Computed values

CsBa(CO<sub>3</sub>)F in P-6m2, No. 187
functional: DFT-r2SCAN
volume: 19.8 Å³/atom

RhPdSi2 in Pmc21
functional: DFT-r2SCAN
volume: 14.2 Å³/atom